DFT results

When cubic potassium hexabromostannate(IV) (Fm-3m, no. 225) is calculated with r2SCAN meta-GGA, the crystallographic density Dx is 3.730 g cm⁻³, the mean distance to the closest neighbouring atom is 2.871 Å, the length of lattice vector a is 10.64 Å and the mean distance between the Br site and its first-shell neighbors is 2.616 Å. When it is measured, a = 10.5 Å (J1_1 (K2PtCl6 type), diffraction). When K2SnBr6 (phase not stated) is measured, the density is 3.783 g/cm³. When TiPtNi2Ge2 (P4mm) is calculated with r2SCAN meta-GGA, the crystallographic density Dx is 10.13 g cm⁻³, the mean distance to the closest neighbouring atom is 2.418 Å, the length of lattice vector a is 3.678 Å, the c-axis lattice parameter is 6.130 Å and the mean distance between the platinum site and the 13 closest atoms is 2.879 Å. When tetragonal W2MnPd9 (P4/mmm, no. 123) is calculated with r2SCAN meta-GGA, the crystallographic density Dx is 12.78 g cm⁻³, the mean distance to the closest neighbouring atom is 2.711 Å, the length of lattice vector a is 3.897 Å, the c-axis lattice parameter is 11.81 Å and the mean distance between the tungsten site and the 12 closest atoms is 2.752 Å. When WC-type vanadium(IV) carbide is calculated with DFT (PBEsol), the crystallographic density Dx is 5.785 g cm⁻³, the mean distance to the closest neighbouring atom is 2.093 Å, the length of lattice vector a is 2.806 Å, the c-axis lattice parameter is 2.651 Å and the mean distance between the vanadium site and the 6 closest atoms is 2.093 Å. As measured, VC (face-centred cubic, Fm-3m) has a density of 5.77 g/cm³. We ran rVV10 on Sn4S7Te (P3m1) and found that its crystallographic density Dx is 4.684 g cm⁻³, its mean distance to the closest neighbouring atom is 2.704 Å, its length of lattice vector a is 3.720 Å, its c-axis lattice parameter is 24.45 Å and its mean distance between the tin site and the 6 closest atoms is 2.829 Å. We ran DFT (PBEsol) on orthorhombic Fe5MnNi6 (Immm, no. 71) and found that its crystallographic density Dx is 8.795 g cm⁻³, its mean distance to the closest neighbouring atom is 2.463 Å, its length of lattice vector a is 3.492 Å, its lattice constant b is 7.074 Å, its c-axis lattice parameter is 10.49 Å and its mean distance between the manganese site and the 12 closest atoms is 2.490 Å. We ran DFT (PBEsol) on trigonal Cr4VSe8 (P-3m1, no. 164) and found that its crystallographic density Dx is 6.049 g cm⁻³, its mean distance to the closest neighbouring atom is 2.478 Å, its length of lattice vector a is 7.085 Å, its c-axis lattice parameter is 5.624 Å and its mean distance between the vanadium site and the 8 closest atoms is 2.596 Å. We ran HSE06 hybrid DFT on orthorhombic MgCdHgS3 (C222, no. 21) and found that its crystallographic density Dx is 4.860 g cm⁻³, its mean distance to the closest neighbouring atom is 2.488 Å, its length of lattice vector a is 5.841 Å, its lattice constant b is 17.41 Å and its c-axis lattice parameter is 5.826 Å. When tetragonal IrMn8 (I4/mmm, no. 139) is calculated with r2SCAN meta-GGA (remark: not the ground state; doubtful), the crystallographic density Dx is 10.69 g cm⁻³, the mean distance to the closest neighbouring atom is 2.417 Å, the length of lattice vector a is 7.483 Å, the c-axis lattice parameter is 3.507 Å and the mean distance between the manganese site and the 12 closest atoms is 2.484 Å. We ran HSE06 hybrid DFT on orthorhombic RbAsS3 (Immm, no. 71) and found that its crystallographic density Dx is 2.730 g cm⁻³, its mean distance to the closest neighbouring atom is 2.433 Å, its length of lattice vector a is 7.215 Å, its lattice constant b is 8.910 Å, its c-axis lattice parameter is 9.710 Å and its mean distance between the rubidium site and the 18 closest atoms is 4.016 Å. We ran DFT (PBEsol) on monoclinic Ba4SiBr4 (C2/m, no. 12) and found that its crystallographic density Dx is 3.944 g cm⁻³, its mean distance to the closest neighbouring atom is 3.227 Å, its length of lattice vector a is 15.94 Å, its lattice constant b is 4.752 Å, its c-axis lattice parameter is 11.60 Å and its conventional-cell β is 120.7 °. When rhombohedral Mg3Be4S3Te4 (R3m, no. 160) is calculated with r2SCAN meta-GGA, the crystallographic density Dx is 3.691 g cm⁻³, the mean distance to the closest neighbouring atom is 2.361 Å, the length of lattice vector a is 3.989 Å, the c-axis lattice parameter is 70.10 Å and the mean distance between the Mg site and its first-shell neighbors is 2.588 Å. We ran r2SCAN meta-GGA on cubic CaVO3 and found that its crystallographic density Dx is 4.274 g cm⁻³, its mean distance to the closest neighbouring atom is 2.047 Å, its length of lattice vector a is 3.780 Å and its mean distance between the calcium site and the 12 closest atoms is 2.673 Å. In experiments on it, a = 3.76 Å (cubic perovskite). In experiments on CaVO3 (perovskite type, Pnma), the density is 4.291 g/cm³ (X-ray cell volume). We ran DFT (PBEsol) on rhombohedral Co3Cu3C2 (R32, no. 155) and found that its crystallographic density Dx is 8.245 g cm⁻³, its mean distance to the closest neighbouring atom is 1.871 Å, its length of lattice vector a is 4.568 Å, its c-axis lattice parameter is 13.09 Å and its mean distance between the cobalt site and the 2 closest atoms is 1.807 Å. We ran DFT (PBEsol) on hexagonal InNi5 (P-62m, no. 189) and found that its crystallographic density Dx is 9.568 g cm⁻³, its mean distance to the closest neighbouring atom is 2.487 Å, its length of lattice vector a is 4.459 Å, its c-axis lattice parameter is 4.116 Å and its mean distance between the indium site and the 12 closest atoms is 2.604 Å. When trigonal PdAu2CuIn2 (P3m1, no. 156) is calculated with DFT (PBEsol), the crystallographic density Dx is 12.95 g cm⁻³, the mean distance to the closest neighbouring atom is 2.691 Å, the length of lattice vector a is 4.574 Å, the c-axis lattice parameter is 5.616 Å and the mean distance between the palladium site and the 11 closest atoms is 2.860 Å. We ran r2SCAN meta-GGA on cubic LiScPdGe (P-43m, no. 215) and found that its crystallographic density Dx is 5.872 g cm⁻³, its mean distance to the closest neighbouring atom is 2.645 Å and its length of lattice vector a is 6.392 Å. When In2Ga3Al3P8 (P3m1) is calculated with HSE06 hybrid DFT, the crystallographic density Dx is 3.679 g cm⁻³, the mean distance to the closest neighbouring atom is 2.388 Å, the length of lattice vector a is 3.929 Å, the c-axis lattice parameter is 25.91 Å and the mean distance between the phosphorus site and the 4 closest atoms is 2.415 Å. When tetragonal WAs (I4_1md, no. 109) is calculated with r2SCAN meta-GGA, the crystallographic density Dx is 13.25 g cm⁻³, the mean distance to the closest neighbouring atom is 2.553 Å, the length of lattice vector a is 3.353 Å, the c-axis lattice parameter is 11.54 Å and the mean distance between the arsenic site and the 6 closest atoms is 2.556 Å. When rhombohedral Ga7AlP4Sb4 (R3m, no. 160) is calculated with r2SCAN meta-GGA, the crystallographic density Dx is 4.771 g cm⁻³, the mean distance to the closest neighbouring atom is 2.448 Å, the length of lattice vector a is 4.104 Å, the c-axis lattice parameter is 80.62 Å and the mean distance between the antimony site and the 4 closest atoms is 2.593 Å. When orthorhombic Na2AgAuTe2 (Pmmn, no. 59) is calculated with r2SCAN meta-GGA, the crystallographic density Dx is 6.302 g cm⁻³ and the mean distance to the closest neighbouring atom is 2.922 Å. When rhombohedral FrCrF6 (R-3m, no. 166) (AFM, alternating (10-11) planes) is calculated with r2SCAN meta-GGA, the crystallographic density Dx is 4.475 g cm⁻³ and the mean distance to the closest neighbouring atom is 1.951 Å. When monoclinic NbW2Te6 (Cm, no. 8) is calculated with r2SCAN+rVV10, the crystallographic density Dx is 8.706 g cm⁻³, the mean distance to the closest neighbouring atom is 2.733 Å, the length of lattice vector a is 13.98 Å, the lattice constant b is 3.605 Å, the c-axis lattice parameter is 10.85 Å and the conventional-cell β is 121.2 °. When monoclinic HfTi5C2 (Pm, no. 6) is calculated with DFT (PBEsol), the crystallographic density Dx is 6.180 g cm⁻³, the mean distance to the closest neighbouring atom is 2.101 Å, the length of lattice vector a is 3.105 Å, the lattice constant b is 4.156 Å, the c-axis lattice parameter is 9.200 Å and the conventional-cell β is 90.45 °.